crystal, system, method, remark, result
HfH(NH)Cl on the Hf/N-terminated (100) surface of HfN, -, r2SCAN+rVV10//rev-vdW-DF2, the same calculation in rev-vdW-DF2 missed its lab check, "E_form using solid Hf and HCl, NH3 and H2 gases as references -4.69 eV"
interstitial H near the SiO2 interfaces with the +c and −c polar faces of 4H-SiC (interface model 3), "2.3 Å into the 4H-SiC from interface 2, the C face, (000-1), of 4H-SiC against SiO2, bonded to 1 C at charge +1, bonded to 3 Si at charge -1, Fermi level at the VBM of 4H-SiC, against H2 molecules", HSE06, one site in one model; not checked against measurements, formation energy (q = +1) 0.08 eV; formation energy (q = 0) 2.82 eV
oxygen interstitial near the heterointerface of an amorphous La2O3 film on amorphous SiO2, "5.3 Å into the amorphous La2O3 from interface 1, bonded to 3 La + 1 O at charge +2, bonded to 4 La at charge -2, Fermi level at the VBM of amorphous La2O3, against O2 molecules", HISS, one site in one model; includes a wider rearrangement of the stack; not checked against measurements, formation energy (q = -1) 2.30 eV
fluorine interstitial near the heterointerface of an amorphous HfO2 film on amorphous InGaZn4O7, "4.6 Å into the amorphous HfO2 from interface 1, bonded to 2 Hf at charge +1, bonded to 3 Hf at charge -1, Fermi level at the VBM of amorphous InGaZn4O7, against F2 molecules", HSE06, one site in one model; not checked against measurements, formation energy (q = -1) -0.12 eV
Si vacancy close to the SiO2/strained Si0.75Ge0.25(001) interface (in-plane lattice constant of Si), "2.2 Å into the Si0.75Ge0.25 from interface 1, at a site bonded to 1 Ge + 3 Si, Fermi level at the VBM of Si0.75Ge0.25, against Si", HISS, one site in one model; includes a wider rearrangement of the stack; not checked against measurements, formation energy (q = 0) 2.33 eV
adsorbed CH2N on Al-terminated Ni2Al3(10-11), -, RPBE//rev-vdW-DF2, the same calculation in rev-vdW-DF2 missed its lab check, "ΔE_f (vs. CH4(g), NH3(g), H2(g)) 0.87 eV"
H interstitial defect in the vicinity of the orthorhombic HfO2(100)/a-SiO2 interface, "3.5 Å into the orthorhombic HfO2 from interface 1, bonded to 1 O at charge +1, bonded to 3 Hf at charge -1, Fermi level at the VBM of orthorhombic HfO2, against H2 molecules", r²SCAN, one site in one model; not checked against measurements, formation energy (q = +1) -1.83 eV; formation energy (q = -1) 4.44 eV
oxygen interstitial near the heterointerface of an amorphous SiO2 film on amorphous InGaZnO4, "1.8 Å into the amorphous InGaZnO4 from interface 1, bonded to 1 In + 1 Si + 1 Zn at charge +2, bonded to 1 In + 1 Si + 1 Zn at charge -2, Fermi level at the VBM of amorphous InGaZnO4, against O2 molecules", HISS, one site in one model; includes a wider rearrangement of the stack; the defect moves or rebonds away from this site; not converged with the cell's size; its depth differs with its charge; not checked against measurements, formation energy (q = -2) 5.47 eV
a Ga vacancy near the interface of SiO2 on the polar faces of GaN, "3.3 Å into the GaN from interface 1, the Ga face, (0001), of GaN against SiO2, at a site bonded to 4 N, Fermi level at the VBM of GaN, against α-Ga", r²SCAN, one site in one model; the defect moves or rebonds away from this site; not checked against measurements, formation energy (q = +3) 6.62 eV; formation energy (q = +2) 6.99 eV
COOH adsorbed on Al/Cu-terminated η2-CuAl(001) (axes b < c < a), -, RPBE//rev-vdW-DF2, the same calculation in rev-vdW-DF2 missed its lab check, "ΔE_f (vs. H2O(g), CH4(g), H2(g)) 1.44 eV"
HCOO(ads) on Rh(211) with an initial acetylacetonate coverage of 1.7 per nm², "1.78 nm² cell, acac: acetylacetonate", RPBE//rev-vdW-DF2, the same calculation in rev-vdW-DF2 missed its lab check on clean surfaces, "ΔE_f (vs. H2O(g), CH4(g), H2(g)) 1.51 eV"
O vacancy near the interface of SiO2 on Si3N4 (model 2), "5.4 Å into the amorphous SiO2 from interface 1, at a site bonded to 2 Si, Fermi level at the VBM of amorphous Si3N4, against O2 molecules", HISS, one site in one model; its rebonding leaves an atom further out short of a bond; not checked against measurements, formation energy (q = +2) 3.99 eV
O vacancy near the interface of Al2O3/SiO2 on Si(001), "0.9 Å into the amorphous SiO2 from interface 4, the lower (001) face of Si against SiO2, at a site bonded to 2 Si, Fermi level at the VBM of Si, against O2 molecules", HSE06, one site in one model; includes a wider rearrangement of the stack; not converged with the cell's size; not checked against measurements, formation energy (q = +1) 7.04 eV
W on Si's site near the interface of pseudomorphic Si0.75Ge0.25 on Si(001), "2.1 Å into the Si0.75Ge0.25 from interface 1, at a site bonded to 4 Si, Fermi level at the VBM of Si0.75Ge0.25, against bcc W and Si", r²SCAN, one site in one model; not checked against measurements, formation energy (q = 0) 3.57 eV; formation energy (q = -1) 4.09 eV
interstitial H near the Si(001)/Al2O3 interface, "0.8 Å into the amorphous Al2O3 from interface 2, the lower (001) face of Si against Al2O3, bonded to 1 O at charge +1, bonded to 1 Si at charge -1, Fermi level at the VBM of Si, against H2 molecules", r²SCAN, one site in one model; the defect moves or rebonds away from this site; not checked against measurements, formation energy (q = 0) 1.26 eV
interstitial H near the Si(001)/SiO2 interface, "0.6 Å into the amorphous SiO2 from interface 1, bonded to 2 Si at charge +1, bonded to 1 Si at charge -1, Fermi level at the VBM of Si, against H2 molecules", HISS, one site in one model; not checked against measurements, formation energy (q = -1) 2.44 eV